DFT results

Crystal  Symmetry  System  Functional  Surface energy σ [J/m^2]
(11-20)-oriented LuScPCl surface  R3m, rhombohedral  3.8 Å thin film  DFT-PBEsol  1.11